At the LDA level, perovskite-structured BaSnO$_{3}$ ((111) epitaxial film at a biaxial misfit strain of +2%, R$\bar{3}$c phase) (remark: not checked against measurements; functionals give different space groups) shows a strain energy E$_{strain}$ relative to the zero-stress cell of 50.8 meV per formula unit and an average in-plane stress σ$_{avg}$ (> 0 for tension) of 5.9 GPa.
According to LAK ΔSCF on r2SCAN geometries, an O atom (neighbours Ga at 1.89 Å (which has 4 O), In at 2.12 Å (3 O), In at 2.15 Å (5 O); 3.39 Å from the defect) at an O vacancy (charge 0; the missing O was bonded to 2 In and 2 Zn; nearest metals In at 1.5 Å, Zn at 2.3 Å, In at 2.3 Å, Zn at 3.3 Å and Ga at 3.4 Å) in amorphous InGaZnO$_{4}$ with a low mass density of 5.24 g cm⁻³ (remark: not checked against measurements; a learned potential made the glass) has a core-electron binding energy shift ΔCEBE of O 1s from the O mean in the defect-free film of -0.20 eV.
According to RPBE on r2SCAN geometries, the O knock-on in HfO$_{2}$ (hafnium oxide) (monoclinic baddeleyite structure, axes a < b < c, β = 99°, bonded to 4 Hf, 192-atom cell at 0 K, kicked along [1 0.07 0.37], 61° from pointing at a bonded neighbour, on a line that passes 0.9 Å from the O atom 2.8 Å ahead, one trajectory after a recoil of 27.1 eV) (remark: not checked against measurements) has a max. PE over trajectory frames (perfect lattice taken as zero) of 20.31 eV.
At the r2SCAN level, an In atom (neighbours O at 2.07, 2.13, 2.14, 2.31, 2.40 and 2.44 Å; nearest metal In at 3.11 Å; 4.79 Å from the defect) at an O vacancy (charge +1; the missing O was bonded to 3 In; nearest metals In at 2.0 Å, In at 2.0 Å, In at 2.4 Å, Ga at 3.2 Å and In at 3.5 Å) in amorphous indium gallium oxide with an atomic In:Ga ratio of 1:1 (remark: not checked against measurements; a learned potential made the glass; this method's Ga and In couplings were 30 to 70% too small in two measured radicals; the isotropic part lacks core polarization; this form is never the stable one in HSE06) shows a ¹¹⁵In hyperfine tensor average (A$_{xx}$ + A$_{yy}$ + A$_{zz}$)/3 of 124 MHz, a smallest-magnitude principal value of the ¹¹⁵In hyperfine tensor of 120 MHz, a principal ¹¹⁵In hyperfine coupling constant of intermediate magnitude of 120 MHz and a strongest principal hyperfine coupling to the indium-115 nucleus of 133 MHz.
According to optB88-vdW//r2SCAN+rVV10, the reaction MoOF4 → MoOF3* + F* at a full inhibitor layer of acetylacetone (enol) (bound by Hacac → C5H7O2* + ½ H2; 3.3 per nm²), less one molecule per cell, on pristine Mo(110) (1.54 nm² of surface per supercell) (remark: not checked against measurements; its electronic state is in doubt) has an adsorbed-product state energy with respect to the isolated reactants of -2.76 eV.
At the transition-state theory on rev-vdW-DF2//r2SCAN+rVV10 level, the reaction Ru(PhEt)(Et-chd) → Ru(PhEt)* + Et-chd (Ru(PhEt)(Et-chd) = (1-ethyl-1,4-cyclohexadiene)(ethylbenzene)ruthenium) at a full inhibitor layer of butylphosphonic acid (bound by BuPO3H2 + OH* → PC4H10O3* + H2O; 3.4 per nm²) on a-SiO$_{2}$ (4.1 OH/nm²) (10 Pa gas pressure, 1.45 nm² cell) (remark: not checked against measurements; from a constrained structure, not a true saddle; one patch of a glass that a learned potential made; the constraint may raise the top; the slab has a lower form; the true top may be higher; with estimated vibrations) shows a lg(k/s⁻¹) for the reaction starting from the adsorbed state, 250 °C of -30.5.
At the r2SCAN level, interstitial Ni in ZrO2 (space group P42/nmc) (remark: this charge state isn't settled) shows a Bader charge of the Ni atom in charge state +4 of 1.45 e.
At the r2SCAN+rVV10 level, the band of the Al-N stretch of NH2 bonded to Al (mixed with the motion of the slab's own bonds; wag of NH2 bonded to Al; the lower in wavenumber of 2 such; 11 modes per cell) on (3 NH$_{2}$ + NH$_{3}$)/AlN(0001) with one adsorbate atop every surface Al (computational cell 1.0 nm² in area) (remark: the slab has an unscreened polarization field) shows an average bond length for the stretching mode of 1.856 angstrom, a Cartesian harmonic force constant k coupling the two atoms along their bond of 13.0 eV/Å² and a weight of the assigned motion in the band of 52 %.